Calculated properties

When CH3N(C)CH2C on the (111) surface of nickel is calculated with rev-vdW-DF2, the shortest bond from adsorbate C to surface Ni is 1.82 Å, the C-C bond length within the adsorbate is 1.51 Å and the longest C-N bond length within the adsorbate is 1.47 Å.

We ran rev-vdW-DF2 on CH2OH/δ-Ni2Si(100) (Ni-terminated, axes b < a < c) and found that its shortest bond from adsorbate C to surface Ni is 1.97 Å, its shortest bond from adsorbate O to surface Ni is 2.07 Å, its C-H bond length within the adsorbate is 1.10 Å, its C-O bond length within the adsorbate is 1.47 Å and its O-H bond length within the adsorbate is 0.98 Å.

We ran rev-vdW-DF2 on CH3CNCH3/NiAl(110) with mixed Al/Ni termination and found that its shortest bond from adsorbate C to surface Ni is 1.95 Å, its shortest bond from adsorbate C to surface Al is 2.48 Å, its shortest bond from adsorbate N to surface Al is 1.94 Å, its shortest bond from adsorbate N to surface Ni is 2.11 Å, its C-C bond length within the adsorbate is 1.51 Å and its longest C-N bond length within the adsorbate is 1.47 Å.

We ran rev-vdW-DF2 on aniline adsorbed on bare NiSi(010), in the setting Pnma, whose b is the shortest axis (coverage 0.89 per nm², intact) (remark: may include a relaxation of the slab itself; the thin slab distorts; the surface is metastable, as it has a lower form) and found that its shortest bond from adsorbate C to surface Ni is 2.12 Å.